First-principles data

indium gallium zinc oxide (R3m), Ge atom occupying an In lattice site (Ge_In), modeled as ordered, 1 x 10^20 defects per cm^3 of charge +1, ignoring phonon scattering by free carriers, mean over all directions | r2SCAN + T-matrix and Boltzmann transport (remark: this method missed its lab check on dopants that give free carriers; the real, disordered material conducts heat much less well) | phonon thermal conductivity at 300 K with the defect's mass mismatch but unchanged force constants 24.1 W m⁻¹ K⁻¹
zincite (zinc oxide), H interstitial (H_i), defects of charge +1, no scattering by free electrons or holes, mean over crystal directions | r2SCAN + T-matrix and Boltzmann transport (remark: this method missed its lab check on dopants that give free carriers; the defect's scattering is probably a little low; rough, as an atom is too loosely held to be harmonic) | κ_lat(300 K) at a defect concentration of 1×10¹⁷ cm⁻³ 48.0 W m⁻¹ K⁻¹ | κ_ph (T = 300 K, n_def = 1 × 10¹⁸ cm⁻³) 47.2 W m⁻¹ K⁻¹ | 300 K lattice thermal conductivity at a defect density of 1E19 cm-3 42.5 W m⁻¹ K⁻¹ | k_ph (300 K, defect conc. 1e20 cm⁻³) 28.3 W m⁻¹ K⁻¹ | lattice part of the thermal conductivity at 300 K with 1 × 10²¹ defects per cm³ 11.5 W m⁻¹ K⁻¹
4H-silicon carbide, Na atom occupying a C lattice site (Na_C), 4H structure, Na relaxed to an interstitial-like position next to the vacant hexagonal carbon site, defect charge +3, 1×10²⁰ defects per cm³, excluding scattering by free carriers, mean over crystal directions | HSE06 (partly with r2SCAN force constants) + T-matrix and Boltzmann transport (remark: the same calculation in r2SCAN missed its lab check on dopants that give free carriers; from a small supercell, whose images affect the defect strongly) | phonon thermal conductivity at 300 K with the defect's mass mismatch but unchanged force constants 435 W m⁻¹ K⁻¹
rock-salt magnesium oxide, S atom occupying an O lattice site (S_O), neutral point defects, number density 1·10²⁰ cm⁻³ | HSE06 (partly with r2SCAN force constants) + T-matrix and Boltzmann transport (remark: the same calculation in r2SCAN missed its lab check) | k_L (T = 300 K, boundary scattering length 20 nm) 16.1 W m⁻¹ K⁻¹ | k_L (T = 300 K, boundary scattering length 100 nm) 25.2 W m⁻¹ K⁻¹ | k_L (T = 300 K, boundary scattering length 1000 nm) 34.6 W m⁻¹ K⁻¹
baddeleyite (zirconia), Sb atom occupying a Zr lattice site (Sb_Zr), +1 charge state, 1 × 10²⁰ defects per cm³, excluding scattering by free carriers, isotropic average | HSE06 (partly with r2SCAN force constants) + T-matrix and Boltzmann transport (remark: the same calculation in r2SCAN missed its lab check on dopants that give free carriers; the defect's scattering is probably a little low; the host's anharmonic force constants fit less well than usual) | lattice thermal conductivity at 300 K with defect scattering from force-constant changes only 9.25 W m⁻¹ K⁻¹
α-alumina (R-3c), Pd atom occupying an Al lattice site (Pd_Al), +1 charge state, 1 × 10²⁰ defects per cm³, excluding scattering by free carriers, isotropic average | r2SCAN + T-matrix and Boltzmann transport (remark: this method missed its lab check on dopants that give free carriers) | phonon thermal conductivity at 300 K with the defect's mass mismatch but unchanged force constants 31.0 W m⁻¹ K⁻¹
wurtzite AlN (P63mc), Sb on Al's site, charge +2, no free-carrier scattering, averaged over directions | PBEsol (partly with r2SCAN force constants) + T-matrix and Boltzmann transport (remark: the same calculation in r2SCAN missed its lab check on dopants that give free carriers; the defect's scattering is probably a little low) | κ_lat(300 K) at a defect concentration of 1×10¹⁷ cm⁻³ 311 W m⁻¹ K⁻¹ | κ_ph (T = 300 K, n_def = 1 × 10¹⁸ cm⁻³) 299 W m⁻¹ K⁻¹ | 300 K lattice thermal conductivity at a defect density of 1E19 cm-3 238 W m⁻¹ K⁻¹ | k_ph (300 K, defect conc. 1e20 cm⁻³) 116 W m⁻¹ K⁻¹ | lattice part of the thermal conductivity at 300 K with 1 × 10²¹ defects per cm³ 33.9 W m⁻¹ K⁻¹
zinc-blende AlAs (F-43m), Mg on Al's site, charge -1, no free-carrier scattering | r2SCAN + T-matrix and Boltzmann transport (remark: this method missed its lab check on dopants that give free carriers; the defect's scattering is probably a little low) | κ_lat(300 K) at a defect concentration of 1×10¹⁷ cm⁻³ 100 W m⁻¹ K⁻¹ | κ_ph (T = 300 K, n_def = 1 × 10¹⁸ cm⁻³) 99.2 W m⁻¹ K⁻¹ | 300 K lattice thermal conductivity at a defect density of 1E19 cm-3 89.2 W m⁻¹ K⁻¹ | k_ph (300 K, defect conc. 1e20 cm⁻³) 55.0 W m⁻¹ K⁻¹ | lattice part of the thermal conductivity at 300 K with 1 × 10²¹ defects per cm³ 23.3 W m⁻¹ K⁻¹
cubic boron arsenide (F-43m), W atom occupying a B lattice site (W_B), q = -1, W displaced from the lattice site on relaxation, similar to a vacancy–interstitial complex, without phonon–carrier scattering | HSE06 (partly with r2SCAN force constants) + T-matrix and Boltzmann transport (remark: the same calculation in r2SCAN missed its lab check on dopants that give free carriers; rough, as it's largely extrapolated to long waves; rough, as its electronic state depends on the k-points; rough, as it relaxed to another structure than r2SCAN's; that move may be an artifact of one k-point) | lattice part of the thermal conductivity at 300 K with 1 × 10²¹ defects per cm³ 24.6 W m⁻¹ K⁻¹
diamond cubic Si (Fd-3m), O on Si's site, neutral, O relaxed off the site, like an interstitial beside a vacancy, 1e20 defects/cm³ | HSE06 (partly with r2SCAN force constants) + T-matrix and Boltzmann transport (remark: the same calculation in r2SCAN missed its lab check; from a small supercell, whose images affect the defect strongly) | k_L (T = 300 K, boundary scattering length 20 nm) 11.8 W m⁻¹ K⁻¹ | k_L (T = 300 K, boundary scattering length 100 nm) 20.1 W m⁻¹ K⁻¹ | k_L (T = 300 K, boundary scattering length 1000 nm) 27.5 W m⁻¹ K⁻¹
β-gallium oxide (C2/m), Na atom occupying a Ga lattice site (Na_Ga), octahedral Ga site, -2 charge state, free-carrier scattering neglected, defect concentration 1×10²⁰ cm⁻³, directionally averaged | HSE06 (partly with r2SCAN force constants) + T-matrix and Boltzmann transport (remark: the same calculation in r2SCAN missed its lab check on dopants that give free carriers) | phonon thermal conductivity at 300 K with the defect's mass mismatch but unchanged force constants 15.8 W m⁻¹ K⁻¹
zinc-blende GaAs (F-43m), Pb on Ga's site, charge +1, no free-carrier scattering, 1e20 defects/cm³ | PBEsol (partly with r2SCAN force constants) + T-matrix and Boltzmann transport (remark: the same calculation in r2SCAN missed its lab check on dopants that give free carriers; the defect's scattering is probably a little low; from a small supercell, whose images affect the defect strongly) | k_L (T = 300 K, boundary scattering length 20 nm) 5.03 W m⁻¹ K⁻¹ | k_L (T = 300 K, boundary scattering length 100 nm) 9.34 W m⁻¹ K⁻¹ | k_L (T = 300 K, boundary scattering length 1000 nm) 14.8 W m⁻¹ K⁻¹
zinc-blende GeSi (F-43m), Bi on Ge's site, ordered model, charge +1, no free-carrier scattering, 1e20 defects/cm³ | r2SCAN + T-matrix and Boltzmann transport (remark: this method missed its lab check on dopants that give free carriers; the real, disordered material conducts heat much less well) | k_L (T = 300 K, boundary scattering length 20 nm) 8.02 W m⁻¹ K⁻¹ | k_L (T = 300 K, boundary scattering length 100 nm) 16.2 W m⁻¹ K⁻¹ | k_L (T = 300 K, boundary scattering length 1000 nm) 26.1 W m⁻¹ K⁻¹
C (Fd-3m), Br on C's site, charge +1, no free-carrier scattering | r2SCAN + T-matrix and Boltzmann transport (remark: this method missed its lab check on dopants that give free carriers) | κ_lat(300 K) at a defect concentration of 1×10¹⁷ cm⁻³ 2310 W m⁻¹ K⁻¹ | κ_ph (T = 300 K, n_def = 1 × 10¹⁸ cm⁻³) 2090 W m⁻¹ K⁻¹ | 300 K lattice thermal conductivity at a defect density of 1E19 cm-3 1300 W m⁻¹ K⁻¹ | k_ph (300 K, defect conc. 1e20 cm⁻³) 412 W m⁻¹ K⁻¹
cassiterite (tin dioxide), Fe atom occupying a Sn lattice site (Fe_Sn), charge state +1, 3 unpaired electrons, free-carrier scattering neglected, defect concentration 1 × 10²⁰ cm⁻³ | PBEsol (partly with r2SCAN force constants) + T-matrix and Boltzmann transport (remark: the same calculation in r2SCAN missed its lab check on dopants that give free carriers; the defect's scattering is probably a little low; leaves out scattering by the defect's spin or reorientation; the change in the bonds probably reaches beyond the atoms calculated; sensitive to a small gap between the defect's levels) | 300 K lattice thermal conductivity k_⊥c 26.9 W m⁻¹ K⁻¹ | lattice thermal conductivity along the c axis at 300 K 38.0 W m⁻¹ K⁻¹
beta-Si3N4 (P63/m), In on Si's site, charge -1, no free-carrier scattering, averaged over directions | PBEsol (partly with r2SCAN force constants) + T-matrix and Boltzmann transport (remark: the same calculation in r2SCAN missed its lab check on dopants that give free carriers; the defect's scattering is probably a little low; may not be converged in the phonon mesh; rough, as it's largely extrapolated to long waves; this method makes the pure crystal's conductivity far too high) | lattice part of the thermal conductivity at 300 K with 1 × 10²¹ defects per cm³ 17.8 W m⁻¹ K⁻¹
wurtzite gallium nitride, Sb atom occupying a Ga lattice site (Sb_Ga), neutral defects, 1 × 10²⁰ cm⁻³, directionally averaged | r2SCAN + T-matrix and Boltzmann transport (remark: this method missed its lab check) | k_L (T = 300 K, boundary scattering length 20 nm) 15.4 W m⁻¹ K⁻¹ | k_L (T = 300 K, boundary scattering length 100 nm) 30.9 W m⁻¹ K⁻¹ | k_L (T = 300 K, boundary scattering length 1000 nm) 50.3 W m⁻¹ K⁻¹
c-boron nitride, Li interstitial (Li_i), q = +1, n_def = 1 × 10²⁰ cm⁻³, no scattering by free carriers | HSE06 (partly with r2SCAN force constants) + T-matrix and Boltzmann transport (remark: the same calculation in r2SCAN missed its lab check on dopants that give free carriers; the defect's scattering is probably a little low) | k_L (T = 300 K, boundary scattering length 20 nm) 61.6 W m⁻¹ K⁻¹ | k_L (T = 300 K, boundary scattering length 100 nm) 176 W m⁻¹ K⁻¹ | k_L (T = 300 K, boundary scattering length 1000 nm) 418 W m⁻¹ K⁻¹
zinc-blende indium phosphide, H atom occupying a P lattice site (H_P), defect charge +2, H in a relaxed off-site position, scattering by free carriers excluded, 1e20 defects per cm³ | r2SCAN + T-matrix and Boltzmann transport (remark: this method missed its lab check on dopants that give free carriers; the defect's scattering is probably a little low) | k_L (T = 300 K, boundary scattering length 20 nm) 3.22 W m⁻¹ K⁻¹ | k_L (T = 300 K, boundary scattering length 100 nm) 5.59 W m⁻¹ K⁻¹ | k_L (T = 300 K, boundary scattering length 1000 nm) 8.58 W m⁻¹ K⁻¹
zinc-blende aluminum phosphide, Zn atom occupying an Al lattice site (Zn_Al), charge state -1, free-carrier scattering neglected | HSE06 (partly with r2SCAN force constants) + T-matrix and Boltzmann transport (remark: the same calculation in r2SCAN missed its lab check on dopants that give free carriers; the defect's scattering is probably a little low) | κ_lat(300 K) at a defect concentration of 1×10¹⁷ cm⁻³ 105 W m⁻¹ K⁻¹ | κ_ph (T = 300 K, n_def = 1 × 10¹⁸ cm⁻³) 103 W m⁻¹ K⁻¹ | 300 K lattice thermal conductivity at a defect density of 1E19 cm-3 91.5 W m⁻¹ K⁻¹ | k_ph (300 K, defect conc. 1e20 cm⁻³) 55.8 W m⁻¹ K⁻¹ | lattice part of the thermal conductivity at 300 K with 1 × 10²¹ defects per cm³ 22.5 W m⁻¹ K⁻¹